AlN(10-10) with one OH on each surface Al atom and one H on each surface N atom, Al atom (bonded to 3 Cl, and to O of the surface) of intact adsorbed AlCl3, coverage 1.08 per nm²
functional: r2SCAN ΔSCF on r2SCAN+rVV10 geometries
remark: not checked against measurements; the surface is metastable, as it has a lower form; a bond of the surface opens
core-level Al 2p3/2 binding-energy shift (relative to Al bonded to 3 Cl in gaseous AlCl3): -3.63 eV
initial-state part of the Al 2p3/2 shift (relative to Al bonded to 3 Cl in gaseous AlCl3): -2.55 eV
final-state (screening) part of the Al 2p3/2 shift (relative to Al bonded to 3 Cl in gaseous AlCl3): -1.08 eV

amorphous Al2O3 with 7.2 F atoms/nm², surface Al atom (bonded to F and 4 O, and to N of the adsorbate; 1.7 Å below the adsorbate-free surface's top heavy atom) beside intact adsorbed SiMe2(NMe2)2, coverage 0.90 per nm²
functional: PBEsol ΔSCF on r2SCAN+rVV10 geometries
remark: its lab check passed, but had no case like this; one small patch, and a learned potential made the glass; the surface is metastable, as it has a lower form
core-level Al 2p3/2 binding-energy shift (relative to the substrate's own line): 0.51 eV